Computed values

GGA-PBEsol predicts that cubic Laves phase ScCo₂ has a mass density of 6.952 g/cm^3, an average nearest-neighbor distance of 2.534 Å, a lattice parameter along the a axis of 6.776 Å and a Sc-site bond length averaged over the 16 nearest neighbours of 2.840 Å. In the lab, it shows a = 6.928 Å (MgCu2 type). r2SCAN meta-GGA gives BaSrIn₂ (R3m) a mass density of 4.802 g/cm^3, an average nearest-neighbor distance of 3.235 Å, a lattice parameter along the a axis of 5.140 Å, a c-axis lattice parameter of 20.61 Å and an In-site bond length averaged over the 3 nearest neighbours of 3.114 Å. GGA-PBEsol predicts that CrCo₅ (P4/mmm) has a mass density of 9.252 g/cm^3, an average nearest-neighbor distance of 2.437 Å, a lattice parameter along the a axis of 2.442 Å, a c-axis lattice parameter of 10.44 Å and a smallest separation between any cobalt atom and another atom of 2.435 Å. r2SCAN+rVV10 gives CuWS2Se2 (P-3m1) a mass density of 7.038 g/cm^3, an average nearest-neighbor distance of 2.436 Å, a lattice parameter along the a axis of 3.352 Å, a c-axis lattice parameter of 11.38 Å and a Cu-site bond length averaged over the 6 nearest neighbours of 2.320 Å. GGA-PBEsol gives alpha-Co (P6₃/mmc) a mass density of 9.474 g/cm^3, an average nearest-neighbor distance of 2.434 Å, a lattice parameter along the a axis of 2.455 Å, a c-axis lattice parameter of 3.959 Å and a Co-site bond length averaged over the 12 nearest neighbours of 2.445 Å. Experiment gives it a density of 8.7 g/cm³ (α, hcp) and a = 2.5 Å. r2SCAN meta-GGA predicts that FeCoPt₆ (I4/mmm) has a mass density of 18.37 g/cm^3, an average nearest-neighbor distance of 2.667 Å, a lattice parameter along the a axis of 3.865 Å, a c-axis lattice parameter of 15.55 Å and a Co-site bond length averaged over the 12 nearest neighbours of 2.675 Å. r2SCAN meta-GGA gives In₂AlSe₄ (I4̄) a mass density of 4.632 g/cm^3 and an average nearest-neighbor distance of 2.489 Å. r2SCAN meta-GGA predicts that Ni2SiO4 (Fd-3m) (+1% biaxial strain in the (001) plane) has a mass density of 5.286 g/cm^3, an average nearest-neighbor distance of 1.773 Å, a minimum first-shell distance around Ni of 2.050 Å, a distance from Ni to its farthest first-shell neighbor of 2.080 Å and a lattice strain perpendicular to the (001) planes of -0.797 %. When unstrained Ni2SiO4 (spinel, Fd-3m) is measured, the density is 5.35 g/cm³. r2SCAN meta-GGA gives La9Fe2Sn3 (P-3m1) a mass density of 6.729 g/cm^3, an average nearest-neighbor distance of 2.822 Å, a lattice parameter along the a axis of 7.357 Å, a c-axis lattice parameter of 9.044 Å and a Fe-site bond length averaged over the 6 nearest neighbours of 2.603 Å. GGA-PBEsol predicts that MgCoIrSn (F4̄3m) (+3% (110) biaxial strain) has a mass density of 10.69 g/cm^3, an average nearest-neighbor distance of 2.654 Å, a minimum first-shell distance around Ir of 2.669 Å, a distance from Ir to its farthest first-shell neighbor of 2.752 Å and a lattice strain perpendicular to the (110) planes of -2.478 %. r2SCAN meta-GGA predicts that NaSrHfNbO₆ (F4̄3m) (+2% (001) biaxial strain) has a mass density of 5.869 g/cm^3, an average nearest-neighbor distance of 2.172 Å, a minimum first-shell distance around Sr of 2.868 Å, a distance from Sr to its farthest first-shell neighbor of 2.908 Å and a lattice strain perpendicular to the (001) planes of -0.795 %. HSE06 hybrid DFT predicts that Pb3SiO5 (I4/mcm) has a mass density of 8.975 g/cm^3, an average nearest-neighbor distance of 2.020 Å, a lattice parameter along the a axis of 7.029 Å, a c-axis lattice parameter of 10.93 Å and a mean radius of the first coordination shell around the lead site of 2.791 Å. r2SCAN+D3(BJ) gives VSnSe₃Te (Cm) a mass density of 5.817 g/cm^3, an average nearest-neighbor distance of 2.598 Å, a lattice parameter along the a axis of 13.88 Å, a lattice constant b of 3.540 Å, a c-axis lattice parameter of 6.807 Å and a β (conventional cell) of 114.3 deg. r2SCAN meta-GGA predicts that Ti₃Pd₃GeSi₂ (Imm2) has a mass density of 6.471 g/cm^3, an average nearest-neighbor distance of 2.519 Å, a lattice parameter along the a axis of 4.151 Å, a lattice constant b of 12.46 Å, a c-axis lattice parameter of 5.873 Å and a Pd-site bond length averaged over the 8 nearest neighbours of 2.543 Å. r2SCAN+rVV10 gives Nb₈Te₃ (R3̄m) a mass density of 8.610 g/cm^3, an average nearest-neighbor distance of 2.819 Å, a lattice parameter along the a axis of 3.292 Å, a c-axis lattice parameter of 69.43 Å and a mean radius of the first coordination shell around the niobium site of 2.815 Å. GGA-PBEsol predicts that YCuSi (P4/nmm) has a mass density of 5.599 g/cm^3, an average nearest-neighbor distance of 2.620 Å, a lattice parameter along the a axis of 4.044 Å, a c-axis lattice parameter of 6.547 Å and an Y-site bond length averaged over the 9 nearest neighbours of 2.931 Å. HSE06+D3 predicts that SnI₃ (R3̄) has a mass density of 3.952 g/cm^3, an average nearest-neighbor distance of 2.681 Å, a lattice parameter along the a axis of 7.625 Å, a c-axis lattice parameter of 25.01 Å and a Sn-site bond length averaged over the 4 nearest neighbours of 2.718 Å. r2SCAN meta-GGA predicts that C15 HfNi₂ (remark: doubtful: two programs disagree under PBEsol) has a mass density of 12.15 g/cm^3. GGA-PBEsol predicts that Cr₆FePd₅ (Immm) (remark: doubtful) has a mass density of 9.420 g/cm^3, an average nearest-neighbor distance of 2.564 Å, a lattice parameter along the a axis of 3.744 Å, a lattice constant b of 7.527 Å, a c-axis lattice parameter of 11.26 Å and a Pd-site bond length averaged over the 8 nearest neighbours of 2.644 Å. r2SCAN meta-GGA predicts that CaWO4 (I41/a) has a mass density of 6.088 g/cm^3, an average nearest-neighbor distance of 1.906 Å, a lattice parameter along the a axis of 5.258 Å, a c-axis lattice parameter of 11.36 Å and a W-site bond length averaged over the 4 nearest neighbours of 1.799 Å. In experiments on it, the density is 6.1 g/cm³ (scheelite, synthetic) and a = 5.24, c = 11.374 Å (scheelite, 298 K, recovered after high-pressure laser heating, powder XRD). GGA-PBEsol predicts that CsNdO₂ (R3̄m) has a mass density of 6.683 g/cm^3, an average nearest-neighbor distance of 2.551 Å, a lattice parameter along the a axis of 3.615 Å, a c-axis lattice parameter of 20.36 Å and a Cs-site bond length averaged over the 6 nearest neighbours of 3.073 Å. In the lab, CsNdO2 (β-RbScO2 type, P-6m2) shows a density of 6.28 g/cm³ (powder). r2SCAN+rVV10 predicts that FeI3 (P-31m) has a mass density of 5.167 g/cm^3, an average nearest-neighbor distance of 2.766 Å, a lattice parameter along the a axis of 6.937 Å, a c-axis lattice parameter of 6.734 Å and a Fe-site bond length averaged over the 6 nearest neighbours of 2.766 Å. r2SCAN meta-GGA predicts that Li3AuZn (C2/c) has a mass density of 6.296 g/cm^3, an average nearest-neighbor distance of 2.677 Å, a lattice parameter along the a axis of 4.830 Å, a lattice constant b of 13.88 Å, a c-axis lattice parameter of 4.833 Å and a β (conventional cell) of 112.7 deg. r2SCAN meta-GGA predicts that Heusler TiPd2Al (Fm-3m) has a mass density of 7.976 g/cm^3, an average nearest-neighbor distance of 2.689 Å, a lattice parameter along the a axis of 6.211 Å and a Pd-site bond length averaged over the 8 nearest neighbours of 2.689 Å.